At the r2SCAN ΔSCF on r2SCAN+rVV10 geometries level, a C atom (in C5H3F6O2; bonded to 3 F and C; one of 2 alike) of reacted hexafluoroacetylacetone (enol) (turned into C5H3F6O2 (with H from the slab, on Si)) on Si(110):H with a single H on every topmost Si atom (coverage 0.80 × 10¹⁴ cm⁻²) (remark: not checked against measurements; other products may be lower) shows a core-level shift of C 1s with respect to the C bonded to 3 F and C in gaseous hexafluoroacetylacetone, averaged over 2 such atoms of -1.96 eV, an initial-state part of the C 1s shift (relative to C bonded to 3 F and C in gaseous Hhfac, a mean over 2 such atoms) of -0.64 eV and a final-state (screening) part of the C 1s shift (relative to C bonded to 3 F and C in gaseous Hhfac, a mean over 2 such atoms) of -1.32 eV.
According to PBEsol ΔSCF on r2SCAN+rVV10 geometries, a C atom (in C3H9NOZr; bonded to 3 H and N) of the adsorbed product of the step (O)2Zr(NEtMe)2* + H2O → (O)2Zr(NEtMe)(OH)* + HNEtMe (earlier: Zr(NEtMe)4 binds at O-H and loses NEtMe as HNEtMe, then the grafted group loses NEtMe as HNEtMe to another O-H) on hydroxylated (-111) face of monoclinic-phase ZrO2 bearing 4.5 bridging OH groups per square nanometer (coverage 0.75 × 10¹⁴ cm⁻²) (remark: not checked against measurements; the product may have lower forms) has a C 1s BE shift relative to the average over 4 C atoms with 3 H and one N neighbor in free Zr(NEtMe)4 molecules of -0.47 eV.
At the r2SCAN ΔSCF on r2SCAN+rVV10 geometries level, a C atom (in C6H18N3Ti; bonded to 3 H and N; one of 6 alike) of the adsorbed product of the step Ti(NMe2)4 → Ti(NMe2)3* + NMe2* on Mo(110), with half a layer of O in threefold hollows (2×1) (coverage 0.89 per nm²) (remark: not checked against measurements; the product may have lower forms) shows a core-level C 1s binding-energy shift (relative to C bonded to 3 H and N in gaseous Ti(NMe2)4, a mean over 8 such atoms, after adding the adsorbate-free surface's work function) of -0.35 eV, an initial-state part of the C 1s shift (relative to C bonded to 3 H and N in gaseous Ti(NMe2)4, a mean over 8 such atoms, after adding the adsorbate-free surface's work function) of 1.32 eV and a final-state (screening) part of the C 1s shift (relative to C bonded to 3 H and N in gaseous Ti(NMe2)4, a mean over 8 such atoms, after adding the adsorbate-free surface's work function) of -1.67 eV.
According to r2SCAN ΔSCF on r2SCAN+rVV10 geometries, a C atom (in C6H6N; bonded to 2 C and N) of reacted aniline (split into C7H9N (with CH3 from the slab, with no bond to the surface) and H (on O)) on α-cristobalite-type SiO2(101) with a surface OCH3 concentration of 4.9 × 10¹⁸ m⁻² (coverage 0.61 × 10¹⁴ cm⁻²) (remark: not checked against measurements; other products may be lower) has a binding-energy shift ΔEb of the C 1s photoemission peak from that of C bound to N and 2 C in gaseous benzenamine of -1.02 eV, an initial-state part of the C 1s shift (relative to C bonded to N and 2 C in gaseous aniline) of -0.25 eV and a final-state (screening) part of the C 1s shift (relative to C bonded to N and 2 C in gaseous aniline) of -0.77 eV.
According to RPBE ΔSCF on r2SCAN+rVV10 geometries, a C atom (bonded to 3 H and C; one of 2 alike) of intact adsorbed HNEt2 on bare Cu(111) (coverage 1.14 per nm²) (remark: not checked against measurements; the hole is probably overscreened in this small cell) has a core-level C 1s binding-energy shift (relative to C bonded to 3 H and C in gaseous HNEt2, after adding the adsorbate-free surface's work function) of -0.90 eV.
At the r2SCAN ΔSCF on r2SCAN+rVV10 geometries level, a C atom (bonded to 3 H and C; C-C 1.53 Å; one of 3 alike) of intact adsorbed Hf(NEtMe)4 on Ru(0001) surface with a 1/4 ML p(2×2) oxygen adlayer in hcp hollow sites (coverage 0.57 × 10¹⁴ cm⁻²) (remark: not checked against measurements; the hole is probably overscreened in this small cell; a charge-transfer final state, so the main line may lie higher) shows a core-level C 1s binding-energy shift (relative to C bonded to 3 H and C in gaseous Hf(NEtMe)4, after adding the adsorbate-free surface's work function) of 0.79 eV and a final-state (screening) part of the C 1s shift (relative to C bonded to 3 H and C in gaseous Hf(NEtMe)4, after adding the adsorbate-free surface's work function) of -0.91 eV.
At the PBEsol ΔSCF on r2SCAN+rVV10 geometries level, a C atom (in C3H9Si; bonded to 3 H and Si; one of 3 alike) of reacted SiHMe3 (split into C3H9Si (on O) and H (on Ga)) on clean β-Ga2O3(010) slab (coverage 0.73 × 10¹⁴ cm⁻²) (remark: not checked against measurements; the surface is metastable, as it has a lower form; other products may be lower) shows a core-level C 1s binding-energy shift (relative to C bonded to 3 H and Si in gaseous SiHMe3) of -0.19 eV.
At the PBEsol ΔSCF on r2SCAN+rVV10 geometries level, a C atom (in C6H18N3Sn; bonded to 3 H and N; C-N 1.47 Å; one of 5 alike) of the adsorbed product of the step Sn(NMe2)4 → Sn(NMe2)3* + NMe2* on HfO2(-111) (monoclinic, clean surface) (coverage 0.76 × 10¹⁴ cm⁻²) (remark: not checked against measurements; the product may have lower forms) shows a carbon 1s binding energy minus that of carbon bonded to 3 hydrogen atoms and one nitrogen atom in gaseous Sn(NMe2)4 of 0.16 eV.
At the r2SCAN ΔSCF on r2SCAN+rVV10 geometries level, a C atom (bonded to 3 H and N; one of 2 alike) of intact adsorbed SiH3(NMe2) on O-covered Ir(111) (0.25 ML, fcc sites, 2×2) (coverage 0.98 × 10¹⁴ cm⁻²) (remark: not checked against measurements; at best metastable, as a reacted form is lower) shows a core-level C 1s binding-energy shift (relative to C bonded to 3 H and N in gaseous SiH3(NMe2), after adding the adsorbate-free surface's work function) of -0.77 eV, an initial-state part of the C 1s shift (relative to C bonded to 3 H and N in gaseous SiH3(NMe2), after adding the adsorbate-free surface's work function) of 1.45 eV and a final-state (screening) part of the C 1s shift (relative to C bonded to 3 H and N in gaseous SiH3(NMe2), after adding the adsorbate-free surface's work function) of -2.22 eV.
According to r2SCAN ΔSCF on r2SCAN+rVV10 geometries, a C atom (bonded to H, O and 2 C) of intact adsorbed iPrOH on bare hexagonal La2O3(0001) (coverage 0.83 per nm²) (remark: not checked against measurements; a little less sure, as it converged slowly) has a core-level C 1s binding-energy shift relative to C bonded to H, O and 2 C in gaseous iPrOH of -1.14 eV and a final-state (screening) part of the C 1s shift (relative to C bonded to H, O and 2 C in gaseous iPrOH) of -1.26 eV.
According to PBEsol ΔSCF on r2SCAN+rVV10 geometries, a C atom (in a molecule with no bond to the surface; bonded to 2 C and 2 Co) of intact adsorbed dicobalt hexacarbonyl tert-butylacetylene on hydroxylated α-Al2O3(0001), with 15.3 bridging OH per nm² (coverage 0.73 per nm²) (remark: not checked against measurements) has a core-level C 1s binding-energy shift (relative to C bonded to 2 C and 2 Co in gaseous CCTBA) of -0.95 eV.
According to r2SCAN ΔSCF on r2SCAN+rVV10 geometries, a C atom (bonded to 3 H and C; one of 2 alike) of intact adsorbed acetylacetone (enol) on clean Ge(100)-p(2×2) surface with asymmetric dimers (coverage 0.78 × 10¹⁴ cm⁻²) (remark: not checked against measurements) has a ΔBE(C 1s) relative to the C bonded to 3 H and C in gaseous acacH, average of 2 such atoms of -1.55 eV, an initial-state part of the C 1s shift (relative to C bonded to 3 H and C in gaseous Hacac, a mean over 2 such atoms) of 0.02 eV and a final-state (screening) part of the C 1s shift (relative to C bonded to 3 H and C in gaseous Hacac, a mean over 2 such atoms) of -1.57 eV.